According to DD-PBE0 on HSE06 geometries, a defect pair of a zinc dopant on an aluminum site and a carbon dopant on an oxygen site in sapphire (Al₂O₃) (charge 0, spin 1/2, about C1 symmetry, nucleus: Al with 5 O at 1.80 to 2.03 Å and 1 C at 2.00 Å, 2.0 Å from the atom with the most spin) (remark: this charge is never the stable one; the sign means little, as η is near 1) has a ²⁷Al quadrupolar coupling constant of 6.35 MHz.

At the rev-vdW-DF2 level, Rh(acac)3 adsorbed on Rh(211) precovered with 5.6 NH per nm² (1.78 nm² cell, acac: acetylacetonate) shows a r_max(C–C), adsorbate-internal bonds of 1.51 angstrom, a maximum Rh-O bond length within the adsorbate of 2.02 angstrom and a maximum C-O bond length within the adsorbate of 1.29 angstrom.

According to optB86b-vdW on r²SCAN geometries, the lithium interstitial in RhSi in Pnma (remark: not checked against measurements) has a dissolution energy of Li, referenced to bulk Li of 0.89 eV.

According to r²SCAN+rVV10, the band of the antisymmetric C-H stretch of CH3 bonded to C (2 modes per cell) at the reacting site after the step Pt(MeCp)Me3 → Pt(MeCp)Me2* + Me* on Ru(0001) surface with a (2×2) overlayer of O in hcp hollows at 0.25 ML coverage (cell covering 1.0 square nanometres) (remark: such values missed their lab check in r2SCAN+rVV10; the product may have lower forms) has a lowest harmonic frequency in the band of 3079 cm-1 and a position of the band's highest-lying mode in the harmonic approximation of 3109 cm-1.

According to rev-vdW-DF2, H₂O₂_ads on cobalt (0001) (remark: some starts fell apart, so it may be short-lived) has a smallest bond length between O of the adsorbate and Co of the surface of 2.09 angstrom, a maximum O-H bond length within the adsorbate of 0.99 angstrom and a length of the O–O bond in the adsorbed state of 1.50 angstrom.

At the DFT-r2SCAN level, an O atom (bonded to 3 In; 3.00 Å from the defect) at an O vacancy holding one H (charge -1; as H on metal; the missing O was bonded to 2 In and 2 Ga; nearest metals Ga at 2.3 Å, In at 2.3 Å, Ga at 2.5 Å, In at 2.7 Å and Ga at 2.8 Å) in amorphous In-Ga-O with In:Ga = 1:1 (remark: such values missed their lab check; a learned potential made the glass; it may ionize in a larger cell; metals trap two of the electrons, and in HSE06 such forms are almost never as stable as charge +1) shows a NQCC C_Q for ¹⁷O of 4.13 MHz and an electric-field-gradient (EFG) asymmetry η of 0.66.

At the HISS level, the hydrogen interstitial in rock-salt MgO (total magnetic moment 0 μB for q = +1 and 1 μB for q = 0) (remark: one charge is never the lowest (negative U); this method missed its lab check) shows a charge-state transition level (+/0) referenced to the VBM of 6.30 eV and a charge-state transition level (+/0) under the CBM of 1.51 eV.

At the optB88-vdW on rev-vdW-DF2 geometries level, an ordered monolayer of the carboxylic acid C13H26O2 (R-COOH → RCOO* + ½ H2, R = dodecyl) on bare Al(111) (3.63 molecules per nm², 1 per cell) (remark: not checked against measurements; noisy by about 0.05 eV) shows a Φ_bare of 4.23 eV.

According to DFT-HSE06, S on C's site next to a vacancy of C in C in Fd-3m (net spin 1 μB at charge -1 and 0 μB at charge -2) has a charge-state transition level (-/2-) referenced to the VBM of 4.60 eV and a charge-state transition level (-/2-) under the CBM of 0.69 eV.

At the r²SCAN molecular dynamics level, one impact of a neutral 25 eV Xe atom on molybdenum (110) with 0.5 monolayer of adsorbed oxygen in threefold hollow sites, forming a (2×1) superstructure (incidence along the normal, b = 1.77 Å to O at height 1.1 Å above the top and b = 1.78 Å to O at height 1.1 Å above the top, aimed 0.1 Å from the highest Mo atom, slab at 0 K, depths referenced to the host's highest atom, positive below, negative above) (remark: one trajectory, not a mean) shows a ΔPE at 73.3 fs of 10.75 eV, a ΔPE at 115.2 fs of 15.52 eV, a ΔPE at 199.2 fs of 14.43 eV, a ΔPE at 282.2 fs of 8.20 eV, a ΔPE at 360.2 fs of 9.85 eV and a ΔPE at 444.2 fs of 10.13 eV.

According to vdW-DF2, HNMe2 adsorbed on TiN(111), with a full layer of F in the places of the next N (1.08 intact molecules per nm²) (remark: not checked against measurements; an idealized termination) has a ΔE_ads (negative means binding) of -0.33 eV.

According to r²SCAN+rVV10, the reaction H2S(g) → SH* + H* (dissociative adsorption) at the two atoms of one dimer (bare Ge and bare Ge) on clean Ge(001)-2×1 (2.56 nm² cell) (remark: not checked against measurements) has an adsorption energy prior to reaction, negative for binding of -0.79 eV and an E_rxn (product vs. separated reactants) of -1.73 eV.

At the DFT-r2SCAN level, an O atom (bonded to 1 Ga and 3 Zn; 2.74 Å from the defect) at an O vacancy (charge 0; the missing O was bonded to 1 In, 1 Ga and 1 Zn; nearest metals Ga at 1.7 Å, Zn at 1.8 Å, Zn at 2.6 Å, In at 2.9 Å and Ga at 3.7 Å) in amorphous In-Ga-Zn-O (In:Ga:Zn = 2:1:2) (remark: not checked against measurements; a learned potential made the glass; with the core hole its sign may differ) shows an initial-state O 1s core-level binding energy shift relative to the O average in the defect-free film of 0.23 eV and an initial-state chemical shift of the O 1s XPS binding energy from the same atom's defect-free value of -0.26 eV.

At the r²SCAN-D4/SMD//B3LYP-D4 level, the cleavage of the Si–Ge bond by aqueous F⁻ in the SiH₂(GeH₃)-GeH₃ cluster model of SiGe (plus 6 explicit H2O, etchant conc. 1 M, proceeding associatively) (remark: this method missed its lab check) shows a G_rel of the product complex (25 °C, reference: infinitely separated reactants) of -10.7 kJ/mol.

According to DFT-PBEsol, the band of the bend of OH bonded to Al (mixed with the Al-O stretch of OH bonded to Al; 3 modes per cell) at the reacting site before the step O-H* + SiMe3(NMe2) → O-SiMe3* + HNMe2 on AlN(10-10) with OH and H coadsorbed one per site on all first-layer Al and N atoms respectively (cell covering 0.9 square nanometres) (remark: not checked against measurements; rough, from few k-points) has an in-plane infrared intensity Ix + Iy per cell of 330 km/mol.

At the DD-PBE0 on HSE06 geometries level, a defect pair of phosphorus on the indium site and a carbon dopant on a phosphorus site in zinc-blende InP (charge 0, spin 1/2, about Cs symmetry, nucleus: P with 1 C at 1.79 Å and 2 P at 2.37 to 2.38 Å, part of the defect, 2.6 Å from the atom with the most spin) shows a Voronoi spin population of the atom of 0.156 electrons.

At the r²SCAN on HSE06 geometries level, a defect pair of a sodium dopant on a zinc site and a nitrogen dopant on an oxygen site in wurtzite ZnO in P6₃mc (charge +2, spin 1, about C1 symmetry, nucleus: Zn with 3 O at 1.92 to 1.94 Å and 1 N at 2.10 Å, 2.1 Å from the atom with the most spin) shows a quadrupole coupling constant of ⁶⁷Zn of 34.4 MHz and a Voronoi spin population of the atom of 0.058 electrons.

At the DFT-r2SCAN level, the recoil ejection of HfCl from the surface of initially clean a-HfO₂ carrying 0.8 HCl per square nanometre (surface-normal impulse toward the vacuum on all of HfCl, linked to the slab by 5 Hf–O bonds, its Hf located 2.21 Å below the uppermost atom, 1.19 nm² cell at 0 K) (remark: not checked against measurements; a learned potential made the glass) shows a neutral HfCl removal energy at frozen geometry of 19.60 eV.

According to r²SCAN with HSE06 band edges, interstitial Si in Al7BN8 in Cm (an ordered alloy, in the growth that favours it most, with chemical potentials relative to the elements of 0 eV for Si) (remark: a lower state may be missing; not checked against measurements) has a formation energy at the VBM for charge state +2 of -3.04 eV, a formation energy at the VBM for charge state 0 of 3.77 eV, a formation energy at the VBM for charge state -1 of 7.63 eV, a formation energy at the VBM for charge state -2 of 12.17 eV, a formation energy at the VBM for charge state -3 of 17.59 eV and a formation energy ΔEf with the Fermi level at the center of the bandgap of 2.04 eV.

At the HISS level, the chlorine–nitrogen-vacancy complex in the vicinity of the Si(001)–Si₃N₄ interface (located in Si, interface 1 at a distance of 0.1 Å) (remark: one site in one model; the defect moves or rebonds away from this site; includes a wider rearrangement of the stack; not checked against measurements) shows an energy of passivation with Cl₂ molecules as the source or sink of atoms (EF midway between the Si VBM and CBM, negative if exothermic) of -2.67 eV and a reaction energy for passivation by HCl with release of 1/2 H₂ (EF at Si mid-gap, negative = exothermic) of -1.65 eV.

According to r²SCAN + Landauer transport, the Σ7 (321) symmetric tilt boundary about [-111] in CsCl-type NiAl with cobalt in place of nickel (1.09 solute atoms/nm²) (remark: this method missed its lab check on pure metals' clean boundaries; what a magnetic solute adds depends strongly on the functional; the functionals differ on the solute's moment; may not be converged) has an impurity-induced excess boundary resistance (resistance × area) of 0.083 fΩ m², a resistance–area product (RA) of 0.822 fΩ m², a mean reflection coefficient for electrons of 46.2 % and a Landauer conductance per unit cross-sectional area of 0.5617 ×10¹⁵ S/m².

At the DFT-r2SCAN level, Si in P6₃/mmc (hexagonal-diamond structure, in shear on (0001) along [2-1-10], other stresses relaxed) shows a stored elastic energy under 21% shear deformation of 142.4 meV per atom, a stored elastic energy under 24.5% shear deformation of 186.5 meV per atom, a stored elastic energy under 28% shear deformation of 231.5 meV per atom and a stored elastic energy under 31.5% shear deformation of 274.7 meV per atom.

According to DFT-r2SCAN, a defect pair of a nitrogen dopant on an oxygen site and a magnesium dopant on an indium site in cubic In₂O₃ (charge +1, C1 symmetry, atom: the defect's N, with 1 O, 1 Mg and 2 In as neighbours) has a largest principal self-force constant with all other atoms frozen of 30.5 eV/Å², a self-force constant along the middle principal axis with the rest of the lattice frozen of 9.13 eV/Å² and a self-force constant along the softest principal axis with the rest of the lattice frozen of 7.07 eV/Å².

At the DD-RSH-CAM level, the molybdenum interstitial in B-Nb₂O₅ (remark: a lower state may be missing; less sure for a partly filled d or f shell; this method missed its lab check) shows a charge-state transition level (3+/+) under the CBM of 0.97 eV and a charge-state transition level (+/0) under the CBM of 0.60 eV.